Calculated properties

Within PBEsol on HSE06 geometries, the magnesium–magnesium complex (Mg_Al–Mg_Al) in 2H-AlN (charge 0, spin 1, about Cs symmetry, nucleus: Al with 4 N at 1.87 to 1.91 Å, 4.43 Å from the atom with the most spin, mean of 2 alike) (remark: the isotropic part lacks core polarization) is found to have an isotropic component of the aluminum-27 hyperfine interaction of -7.41 MHz and an axial part b of the aluminum-27 hyperfine interaction (A∥ = A_iso + 2b) of 0.35 MHz.
Within r2SCAN on HSE06 geometries, the hafnium–hafnium complex (Hf_Al–Hf_Al) in corundum (Al2O3) (charge +1, spin 1/2, about D3 symmetry, nucleus: Al with 6 O at 1.84 to 1.97 Å, 3.27 Å from the atom with the most spin, mean of 6 alike) (remark: the isotropic part lacks core polarization) is found to have an isotropic component of the aluminum-27 hyperfine interaction of 0.61 MHz and an axial part b of the aluminum-27 hyperfine interaction (A∥ = A_iso + 2b) of 0.29 MHz.